First-principles data

Within r2SCAN+rVV10, tetragonal Fr₂PtH₄ (space group I4/mmm) is found to have a formation energy relative to the convex hull of 6 meV atom⁻¹, a density of 6.24 g/cm³ and an E_form (SOC) of -0.427 eV atom⁻¹.
Within r2SCAN+rVV10 shifted to the HSE06 gap, orthorhombic ordered RbTe₀.₅S₀.₅ (space group Pnma) is found to have a calculated absorption threshold measured from the band-gap energy of 0.29 eV, a photon energy hν at the 10 per micron onset of direct absorption of 3.20 eV, an α_direct at λ = 589 nm of 0.00 per μm and a limiting efficiency of a 0.5-micrometre-thick solar cell based on the direct absorption spectrum of 4.5 %.
orthorhombic Au₂AgSb (space group Pmc2₁) was studied in r²SCAN, where its L* equals 87, its colour parameter a* equals 0.00, its CIELAB yellow-blue coordinate b* equals 5 and its chroma in the CIE L*a*b* colour space equals 5.
monoclinic OsICl₆ (space group C2/m) was studied in r2SCAN+rVV10, where its maximum sphere-projected spin moment equals 1.45 μB.
Within r²SCAN, tetragonal La₂Au₄Ga₃Bi (space group P4̄m2) is found to have a density of 11 g/cm³.
triclinic Tl₂CN₂ (space group P1̄) was studied in r2SCAN+rVV10 shifted to the HSE06 gap, where its calculated absorption threshold measured from the band-gap energy equals 0.48 eV, its photon energy hν at the 10 per micron onset of direct absorption equals 2.80 eV, its α_direct at λ = 589 nm equals 0.00 per μm and its limiting efficiency of a 0.5-micrometre-thick solar cell based on the direct absorption spectrum equals 9.1 %.
Within r²SCAN, orthorhombic CuMnHfS₄ (space group Imma) is found to have a barycentre of the filled part of the S 3p band referenced to the Fermi energy of -3.57 eV.
Within r²SCAN, orthorhombic La₁₂MgCu₅ (space group Immm) is found to have a volume per atom of 30.4 A^3/atom.
Within r2SCAN+rVV10, C22H10Br2F4 (space group P-1) is found to have a valence-band separation E_v1 − E_v2 of 0.76 eV.
orthorhombic BaAu₃Sb (space group Cmcm) was studied in r2SCAN+rVV10, where its hyperbolic bandwidth equals 0.00 eV and its average interband dielectric loss factor ε″ over the 800–2500 nm band equals 39.
Within r²SCAN, orthorhombic Sr₄Pt₃Si (space group Pmm2) is found to have a volume-normalised absorption cross-section of a small spherical particle in water over 400–700 nm of 19 μm²/μm³ and a volume-normalised absorption cross-section of a small spherical particle in water over 700–1350 nm of 6.6 μm²/μm³.
Within HSE, trigonal NaTlSnBr₆ (space group P3̄1c) is found to have a calculated min. direct gap of 2.40 eV, a calculated E_g^SOC of 2.26 eV and a calculated lowest direct bandgap including spin-orbit interaction of 2.33 eV.
Within r2SCAN+rVV10 shifted to the HSE06 gap, monoclinic C₅H₈N₄O₃ (space group P2₁) is found to have a photon energy hν at the 1 per micron onset of direct absorption of 3.95 eV, a calculated absorption threshold measured from the band-gap energy of 0.48 eV, a photon energy hν at the 10 per micron onset of direct absorption of 3.98 eV, an α_direct at λ = 589 nm of 0.00 per μm and a limiting efficiency of a 0.5-micrometre-thick solar cell based on the direct absorption spectrum of 0.0 %.
Within r²SCAN, hexagonal HfTi₃In₃ (space group P6₃/m) is found to have a DOS at the Fermi level (SOC included) of 0.40 per eV per atom.
monoclinic Fr₆ICl₅ (space group C2/m) was studied in r2SCAN+rVV10, where its average QTAIM charge of Fr equals 0.86 e, its average QTAIM charge of I equals -0.80 e and its average QTAIM charge of Cl equals -0.87 e.
Within r²SCAN, orthorhombic ZrCo₅Zn₇ (space group Imm2) is found to have an unscreened plasma frequency of 3.11 eV, a root-mean-square Fermi velocity of 3.17 ×10⁵ m/s, a resistivity–mean free path product (ρλ) of 19.1 ×10⁻¹⁶ Ω m², a lowest Drude plasma frequency of 3.01 eV, a maximum plasma frequency of 3.20 eV and a resistivity scaling figure of merit ρλ for the best axis of 18.6 ×10⁻¹⁶ Ω m².